At the r²SCAN level, Zr3GaO(001) surface (space group Cmcm, No. 63) shows a surface energy per unit area of 2.02 J m-2.
At the r²SCAN level, ScTiN2 (space group P4/mmm) shows a volume of 10.4 Å³/atom.
According to r²SCAN+rVV10, Hf2Te3 (space group R-3) has a volume of 27.6 Å³/atom.
At the Boltzmann equation in r²SCAN+rVV10 level, K2ZnV2O7 (space group P42/mnm, No. 136) (temperature: 300) shows a r2SCAN Boltzmann-equation mean phonon linewidth relative to frequency at 300 K of 10.23 %.
At the HSE level, Ba3MgTe2S3 (space group P63/m, No. 176) shows a calculated direct band gap of 1.39 eV.
At the GGA-PBEsol level, chalcopyrite BeSiN2 (space group I-42d, No. 122) (temperature: 300) shows a maximum directional κ_lat at T = 300 K from the phonon BTE with PBEsol force constants of 208.05 W m-1 K-1, an average κL at 300 K without isotope scattering (PBEsol, phonon BTE) of 193.18 W m-1 K-1, a 4ph share of the total scattering rate of heat-carrying phonons in a PBEsol phonon BTE calculation at 300 K of 2.0 %, a Λ50 (PBEsol phonon BTE, 300 K) of 191.4 nm, a lattice thermal conductivity along the a axis at 300 K from the Boltzmann transport equation with the PBEsol functional of 173.01 W m-1 K-1 and a b-axis lattice thermal conductivity κ_lat at 300 K (PBEsol, phonon BTE) of 173.01 W m-1 K-1.
According to DEVSIM, from AMSET on HSE06's bands, InS (space group P2/m, No. 10) (carriers: holes, level: amset-hse06, length: 16, thickness: 5, oxide: 1, gates: 2, supply: 0.7, off: -8) has an on-state drain current per unit width of the p-channel device of 694 μA/μm.
According to HSE06+D3, AlTeBr (space group Pbca) has a calculated direct band gap of 3.66 eV, a ρ_calc of 4.14 g/cm³ and a formation energy ΔEcp relative to the most competing phases of 39 meV per atom.
At the r²SCAN level, ordered Zr0.5Ti0.5B2 (space group P6/mmm, No. 191) (spin-orbit: if heavy) shows a ρph(300 K) along the best-conducting direction (r2SCAN, SOC-corrected where applicable) of 5.27 μΩ·cm, a r2SCAN electrical resistivity anisotropy ratio (max/min, including any SOC correction) of 1.46, a phonon-limited resistivity at 77 K from the Ziman formula (r2SCAN, including any spin-orbit correction) of 0.22 μΩ·cm, a phonon-limited TCR at 300 K (r2SCAN, including any SOC correction) of 0.533 % per K, a Drude scattering time τ at 300 K of 50.3 fs and a Drude plasma frequency calculated with r2SCAN of 4.07 eV.
At the r²SCAN level, the (10-10) surface of Co3Be4B2 (space group P-62m) (no spin) shows a surface energy per unit area of 2.50 J m-2.
At the r²SCAN+rVV10 level, LiSr6CoTa4O18 (space group P-3) shows a magnetic moment of 0.00 Bohr magnetons per atom.
According to HSE, CaGa2O4 (space group Fd-3m, No. 227) has a calculated direct band gap of 4.59 eV and a calculated SOC-corrected band gap of 4.55 eV.
At the r²SCAN level, AgCuSiTe3 (space group Cc, No. 9) shows a bulk modulus B0 of 51 GPa.
According to r²SCANh, CrNbVO6 (space group P312, No. 149) has a volume of 10.2 Å³/atom.
At the r²SCAN level, the (210) surface of YW2O6 (space group Pmc21) shows a surface energy per unit area of 1.38 J m-2.
At the r²SCAN+U level, CuBeF4 (space group C2/c, No. 15) shows a largest atomic magnetic moment of 0.81 μB, a magnetisation μ0M of 0.00 T and a FM stabilisation energy against the most favourable competing order of -1 meV per magnetic atom.